Calculations on F on O's site next to Zn on Al's site in alpha-Al2O3 (R-3c) (charge -1, spin 1/2, about C1 symmetry, nucleus: Al with 5 O at 1.81 to 2.02 Å and 1 F at 2.10 Å, 2.84 Å from the atom with the most spin) with PBEsol on HSE06 geometries (remark: this charge is never the stable one) yield a quadrupole coupling eQVzz/h of ²⁷Al of -5.87 MHz and a net spin on the atom (in its Voronoi cell) of 0.032 electrons. With r2SCAN on HSE06 geometries, we obtain for a Zr–Si defect pair (Zr(Al)–Si(Al)) in AlN (charge +1, spin 1/2, about C1 symmetry, nucleus: Al with 4 N at 1.86 to 1.89 Å, 3.14 Å from the atom with the most spin) a quadrupole coupling eQVzz/h of ²⁷Al of -2.00 MHz and a net spin on the atom (in its Voronoi cell) of 0.011 electrons.